Simulation summary

The reaction Ru(CO)3(tmm·H)* + H2 → Ru(CO)2(tmm·H)(H2)* + CO on amorphous MoO3 with 4.1 OH per nm² (a model of molybdenum's native oxide), carrying the product of O-H* + Ru(tmm)(CO)3 → O-Ru(CO)3(tmm·H)* (1.46 nm² cell, gas at 10 Pa) was studied in transition-state theory on ωB97M-V//r2SCAN+rVV10 (remark: not checked against measurements; one patch of a glass that a learned potential made; with estimated vibrations), where its Arrhenius activation energy of the gaseous product's desorption step, 250 °C equals 0.21 eV and its common logarithm of k<sub>des</sub> in s⁻¹ for the volatile product at 250 °C equals 11.7. Within transition-state theory on HSE06-D3(BJ)//r2SCAN+rVV10, the reaction [C6H5N]H* + Hf(NMe2)4 → [C6H5N]Hf(NMe2)3* + HNMe2 (Hf(NMe2)4 = tetrakis(dimethylamido)hafnium) at a full inhibitor layer of aniline (bound by aniline + OH* → C6H6N* + H2O; 4.6 per nm²), less one molecule per cell, on hydroxylated monoclinic HfO2(-111), with 2.3 terminal OH and 2.3 bridging OH per nm² (1.31 nm² cell, gas at 10 Pa) (remark: not checked against measurements; from a constrained structure, not a true saddle; the final products' energy is unknown; with estimated vibrations) is found to have a log10(r<sub>net</sub> / s⁻¹) per site at 150 °C, competing reactions neglected of -48.3, a log10(r<sub>net</sub> / s⁻¹) per site at 250 °C, competing reactions neglected of -40.7 and a log10(r<sub>net</sub> / s⁻¹) per site at 350 °C, competing reactions neglected of -35.6.